Crystal & Symmetry & Method & Result \\
\hline
monoclinic PaNa5O5 & C2/m, No. 12 & DFT-r2SCAN & average Na Bader charge 0.85 e; average Pa Bader charge 2.85 e; average O Bader charge -1.42 e \\
hexagonal Al3CoMg3Ge2 & P-62m, No. 189 & DFT-r2SCAN & volume-normalized absorption cross section of a small nanosphere in water (400–700 nm) 7.6 μm²/μm³; volume-normalized absorption cross section of a small nanosphere in water (700–1350 nm) 2.9 μm²/μm³ \\
cubic CdRuGd4 & F-43m, No. 216 & DFT-r2SCAN & average Gd Bader charge 0.91 e; average Ru Bader charge -2.34 e; average Cd Bader charge -1.25 e \\
monoclinic TbSmRb2O4 & P2/m, No. 10 & DFT-r2SCAN & me* at 6° from [10−1] 0.53 m₀; conduction-band effective mass along b 0.68 m₀; electron effective mass along [101] 0.69 m₀ \\
ScAmSe3 & Cmcm & DFT-r2SCAN & volume 24.5 Å³/atom \\
orthorhombic VCuFr2S4 & Fddd, No. 70 & r2SCAN+rVV10 & average Fr Bader charge 0.84 e; average Cu Bader charge 0.51 e; average V Bader charge 1.58 e; average S Bader charge -0.94 e \\
Cu3InO6 & Cmmm & DFT-r2SCAN & net magnetization 0.00 Bohr magnetons per atom \\
tetragonal VTiPb2O6 & I4mm, No. 107 & r2SCAN+U & separation of the two highest valence bands in the VBM spin channel 0.72 eV \\